DFT results

Mn3Co3S8 in R-3m, no. 166, biaxially strained by -1.2% in the (0001) plane | PBE | mean density of states in a window of roughly ±0.4 eV centred on EF 0.605 states/eV per atom | spin polarization near the Fermi level 13.17 % | maximum atom-resolved spin moment 2.769 μB | strain energy per atom 2.083 meV atom⁻¹ | direction-averaged in-plane stress σip (positive for tension) -1.715 GPa
InCu3O2 in Cmme | MACE-MPA-0 (machine-learned potential) | G_VRH 7.37 GPa | VRH-averaged elastic modulus E 21.33 GPa | isotropic Poisson ratio (VRH) 0.448 | polycrystalline P-wave velocity 3.637 km s⁻¹ | isotropic aggregate VS 1.115 km s⁻¹ | elastic-constant Debye temperature TD 150.8 K